Computed values

Rb2NaLiCu2As2 (Pm); GGA-PBEsol; bulk modulus B_0 21 GPa
trigonal Al1 N6 Sc4 Y1 (P3m1); HSE06 hybrid DFT; calculated maximum bandgap in the neighbourhood of the Fermi energy 1.026 eV; calculated ε(lowest unoccupied) − ε(highest occupied) 1.026 eV
(110) cubic Al1 Fe1 Mn1 Mo1 surface (F-43m), 8.2 Å film; GGA-PBEsol; net magnetic moment μ 0.49 μ_B/atom
(101) tetragonal As2 Cs1 Rh2 surface (I4/mmm), 7.7 Å film; TM (remark: doubtful: it includes the strain energy of another functional's geometry); surface formation energy 1.02 J m⁻²
MAX-phase Zr2InN, Sc_Zr, 1 in 16; GGA-PBEsol; density of states N(E) averaged over approximately E_F ± 0.4 eV 0.392 states/eV per atom
(101) tetragonal Al4 Mg5 Zn4 surface (I4/m), 3.8 Å film; DFT-LDA (remark: doubtful: it includes the strain energy of another functional's geometry); surface formation energy 1.02 J m⁻²
Hf6Te7Se5 (Pm); r2SCAN+D3(BJ); ΔH_f -1.21 eV/atom
VMo2NbSe8 (P-6m2), neutral Se vacancy (site 1 of 4), 36-atom cell; HSE06 hybrid DFT; density of states N(E) averaged over approximately E_F ± 0.4 eV 0.266 states/eV per atom; spin polarisation in the vicinity of the Fermi level 7.86 %; net spin magnetic moment per cell 3.183 Bohr magnetons; largest local spin magnetic moment μ_spin 1.376 Bohr magnetons
tetragonal Cd1 Mg2 Sc1 (I4/mmm); GGA-PBEsol; density of states N(E) averaged over approximately E_F ± 0.4 eV 0.534 states/eV per atom
monoclinic Al1 H6 I1 O4 (C2/c), S_I, 1 in 4; DD-r2SCANH; calculated ε(lowest unoccupied) − ε(highest occupied) 4.511 eV; net spin magnetic moment per cell 1 Bohr magnetons; largest local spin magnetic moment μ_spin 0.526 Bohr magnetons
tetragonal Cu1 F3 Rb1 (I4/mcm); PET-MAD-S 1.6 (machine-learned potential); atomic volume 14.1 Å^3/atom
(110) InSb-IV surface (Cmcm), 8.7 Å film; r2SCAN+rVV10 (remark: doubtful: the cells may differ in a second way, such as a distortion that only some of them made, so their differences needn't come from the stated change); density of states N(E) averaged over approximately E_F ± 0.2 eV 0.300 states/eV per atom
hexagonal Cu1 Ge2 Mg3 Sc3 (P-62m); r2SCAN meta-GGA; ΔH_f -0.56 eV/atom
tetragonal Ca2 Pt3 Ru1 Si4 (P-4m2), V_Pt⁰ (4-fold site), 40-atom cell, from the pure elements; r2SCAN meta-GGA; formation enthalpy 3.59 eV
(110) tetragonal Cr1 Rh1 surface (P4/mmm), 7.4 Å film; HISS; density of states N(E) averaged over approximately E_F ± 0.2 eV 0.417 states/eV per atom; spin polarisation in the vicinity of the Fermi level 53.58 %; largest local spin magnetic moment μ_spin 4.000 Bohr magnetons
(100) tetragonal Au2 Ca1 Si2 surface (I4/mmm), 10.8 Å film; HSE06 hybrid DFT; work function φ 4.33 eV
(110) cubic Po1 Zn1 surface (F-43m), 11.1 Å film; r2SCAN+D3(BJ)-ATM+SOC; calculated band gap 0.59 eV
(10-10) trigonal Ni1 Pd1 Sn2 surface (P-3m1), 13.9 Å film; HSE12s; calculated band gap 0.00 eV
rhombohedral S1 Te1 Ti1 (R-3m), freestanding sheet, 2 layers; r2SCAN+D3(BJ) (remark: doubtful); work function φ 5.09 eV
RhCu3Al6 (P3m1); GGA-PBEsol; ΔH_f -0.41 eV/atom
(100) β-RbCrCl3 surface, 12.0 Å film; DFT-LDA (remark: not the ground state; doubtful: it includes the strain energy of another functional's geometry); surface formation energy 0.20 J m⁻²
Y3GaSe6 (Cmc21); HSE06 hybrid DFT; calculated band gap 2.42 eV
Y2Sc2Ge2N (I4/mmm), (100) surface, 10.6 Å film; HSE06 hybrid DFT (remark: doubtful: it includes the strain energy of another functional's geometry); surface formation energy 1.47 J m⁻²
cubic Al1 Dy1 (Pm-3m); GGA-PBEsol; net magnetic moment μ 2.36 μ_B/atom